## tungsten solute at the Σ5 (210)[001] coincidence-site-lattice symmetric tilt boundary in bcc molybdenum, solute concentration at the boundary of 1 atom/0.89 nm²
DFT (r2SCAN) results
remark: not checked against measurements
FS segregation energy with the solute in its most stable site on either fracture surface, substitutional site in bulk Mo as zero (negative = bound): 0.00 eV

## Cu at the coincidence interface of Mo(110) with Ti-terminated TiN(111), one solute atom per 0.98 nm², matched at 14:13 surface cells, rotated by 0.8°, TiN strained by 0.2% and -2.7%
DFT (r2SCAN) results
remark: not checked against measurements; an idealized interface, with no sites tried inside the TiN
surface segregation energy, substitutional solute in bulk Mo to the TiN fracture surface, negative if bound: -0.81 eV